Crystal & Space group & Case & measured & Theory & Result \\
\hline
GaInO3 & P63/mmc & - & GaInO3 (β-Ga2O3 type, C2/m): band gap 3.3 eV (approximate) & GW (G0W0@PBE) & calculated smallest direct gap 2.688 eV \\
Pd2Ni2GeSi3 & Pm & -0.75% biaxial strain in the (010) plane & - & MACE-MPA-0 (machine-learned potential) & energy relative to the unstrained cell 0.730 meV/atom; mean in-plane stress, positive in tension -1.101 GPa \\
TiZrHf2O8 & P2 & +0.8% uniaxial strain along [001] & - & PBEsol & mean electron effective mass 0.83 electron masses \\
κ-AlFe3C & Pm-3m & +1.5% uniaxial strain along [001], other dimensions held & - & PBEsol & mean distance to the nearest neighbour 2.016 Å; shortest distance from C to its first shell of neighbours 1.856 Å; longest distance from C to its first shell of neighbours 1.884 Å \\
Sn2Ge3Si3 & R3m & - & - & SCAN & volume 24.6 Å³ per atom \\
ordered Sn0.625Si0.375 & P3m1 & - & - & PW91 & density of states within about 0.2 eV of the Fermi level 0.133 states/eV per atom \\
SnGaTe2 & P4/mmm & - & - & PBEsol & bulk modulus 49 GPa \\
Co9Mo & P-6m2 & +0.8% biaxial strain in the (0001) plane & - & SevenNet-0 (machine-learned potential) & volume 11.7 Å³ per atom \\